Calculated properties

When a 2D slab of ordered W0.5Mo0.5O3 is calculated with DFT-r2SCAN, the computed band gap is 0.29 eV.